First-principles data

| Crystal | Symmetry | Case | Method | Net spin moment of the cell [μB] | Largest spin moment on one atom [μB] |
|---|---|---|---|---|---|
| MoO3-II | P21/m | Ru substituting for Mo, 1 in 8 | r2SCAN-L | 2 | 0.982 |